First-principles data

low-density amorphous InGaZnO4 (5.53 g/cm³), Zn atom (bonded to 5 O; to 4 O without the defect; 3.56 Å from the defect) at an O vacancy holding two H (charge 0; as two H on metals; the missing O was bonded to 4 In; nearest metals In at 2.1 Å, In at 2.3 Å, In at 2.3 Å, In at 2.5 Å and Zn at 3.5 Å) | LAK on r²SCAN geometries (remark: such values missed their lab check; a learned potential made the glass; the structure isn't a minimum in HSE06) | quadrupole coupling C_Q of ⁶⁷Zn -16.2 MHz
amorphous indium gallium zinc oxide with an atomic ratio of In:Ga:Zn = 1:1:4, Zn atom (bonded to 4 O; 3.24 Å from the defect) at an O vacancy (charge 0; the missing O was bonded to 1 In, 1 Ga and 1 Zn; nearest metals In at 1.9 Å, Zn at 2.0 Å, Ga at 2.0 Å, Zn at 3.2 Å and Zn at 3.3 Å) | DFT (r2SCAN) (remark: such values missed their lab check; a learned potential made the glass; it may ionize in a larger cell) | quadrupole coupling C_Q of ⁶⁷Zn 8.1 MHz | field-gradient asymmetry η 0.69
amorphous In-Zn oxide (In:Zn = 1:3), Zn atom (bonded to 4 O at 1.87 to 2.10 Å), defect-free, quenched sample 2 | r²SCAN with semicore states (remark: such values missed their lab check; a learned potential made the glass) | quadrupole coupling C_Q of ⁶⁷Zn -27.0 MHz
amorphous indium gallium zinc oxide with an atomic ratio of In:Ga:Zn = 1:3:6, Zn atom (bonded to 4 O; 3.67 Å from the defect) at interstitial H (charge +1; as a hydroxyl; nearest metals Zn at 2.5 Å, Zn at 2.5 Å, Zn at 2.5 Å, In at 2.6 Å and Zn at 3.1 Å) | LAK on r²SCAN geometries (remark: such values missed their lab check; a learned potential made the glass) | quadrupole coupling C_Q of ⁶⁷Zn 25.5 MHz